Calculated properties

EuY2Se4 (space group Pnma) by r2SCAN+rVV10 → bulk modulus 55 GPa
PrB2C2 (space group P4/mbm) by r²SCAN → bulk modulus 175 GPa
AuCrTe<sub>4</sub> (space group P2/m, no. 10) by r2SCAN+rVV10 → bulk modulus 38 GPa
Co<sub>8</sub>Mg<sub>3</sub>Sc (space group P3m1, no. 156) by r²SCAN → bulk modulus 129 GPa
Pt<sub>5</sub>Sc<sub>3</sub> (space group Cmmm, no. 65) by r²SCAN → bulk modulus 171 GPa
BRh<sub>6</sub>Sn<sub>4</sub> (space group P6<sub>3</sub>/mmc, no. 194) by r²SCAN → bulk modulus 163 GPa
tetragonal As<sub>2</sub>BaNi<sub>2</sub> by r²SCAN → bulk modulus 71 GPa
PdV<sub>4</sub> (space group Fmmm, no. 69) by r²SCAN → bulk modulus 199 GPa
GeLaNPd (space group P4/nmm, no. 129) by r²SCAN → bulk modulus 128 GPa
IrRh<sub>2</sub>Y<sub>3</sub>Zn<sub>3</sub> (space group P-62m, no. 189) by r²SCAN → bulk modulus 112 GPa
Au<sub>3</sub>Rb<sub>2</sub>Tl (space group Pmma, no. 51) by r²SCAN → bulk modulus 32 GPa
Cs2Pd3US6 (space group Fmmm) by r2SCAN+rVV10 → bulk modulus 33 GPa
Ba<sub>4</sub>CCaCu<sub>2</sub>O<sub>9</sub> (space group Amm2, no. 38) by r²SCAN (remark: Its Cu is formally divalent, but has no moment here. Opposed spins weren't tried, and may lie lower and have a far wider gap, so this state and its values may be false) → bulk modulus 82 GPa
AlMg<sub>4</sub>Pt<sub>5</sub> (space group P4/mmm, no. 123) by r²SCAN → bulk modulus 146 GPa
CH<sub>10</sub>Cl<sub>3</sub>MnNO<sub>2</sub> (space group P2<sub>1</sub>/c, no. 14) by r2SCAN+U+rVV10 → bulk modulus 20 GPa
ThNiSi (space group I41md) by r²SCAN → bulk modulus 128 GPa
Ag<sub>3</sub>InMg<sub>4</sub> (space group P4/mmm, no. 123) by r²SCAN → bulk modulus 64 GPa
FeMnSi<sub>2</sub>Y<sub>2</sub> (space group P-4m2, no. 115) by r²SCAN → bulk modulus 87 GPa
NiAuSb4 (space group P21/c) by r²SCAN → bulk modulus 89 GPa
AgAl<sub>3</sub>Sc<sub>3</sub>Si<sub>2</sub> (space group P-62m, no. 189) by r²SCAN → bulk modulus 103 GPa
SrLaNi2Sb2 (space group P-3m1) by r²SCAN → bulk modulus 72 GPa
C30H24Cl6N4O8Zn2 (space group P-1) by r2SCAN+rVV10 → bulk modulus 14 GPa
RhSc<sub>3</sub>Si<sub>2</sub>Y<sub>3</sub> (space group Amm2, no. 38) by r²SCAN → bulk modulus 82 GPa
CrO<sub>12</sub>TeW<sub>2</sub> (space group P1, no. 1) by r²SCAN → bulk modulus 65 GPa
VFe3Ni4 (space group I4/mmm) by r²SCAN → bulk modulus 192 GPa
NaNdO<sub>12</sub>P<sub>4</sub> (space group P2<sub>1</sub>/c, no. 14) by r²SCAN → bulk modulus 51 GPa
CoO<sub>6</sub>Sc<sub>2</sub>Ti (space group R3, no. 146) by r2SCAN+U → bulk modulus 180 GPa
CuKO<sub>4</sub>P (space group Cmce, no. 64) by r²SCAN → bulk modulus 46 GPa
Au<sub>4</sub>CuMg<sub>5</sub> (space group P4/mmm, no. 123) by r²SCAN → bulk modulus 89 GPa
SSc<sub>2</sub>Se<sub>2</sub> (space group C2/m, no. 12) by r²SCAN → bulk modulus 55 GPa
La2IrZn2 (space group C2/m) by r²SCAN → bulk modulus 62 GPa
C<sub>3</sub>NZr<sub>4</sub> (space group R-3m, no. 166) by r²SCAN → bulk modulus 237 GPa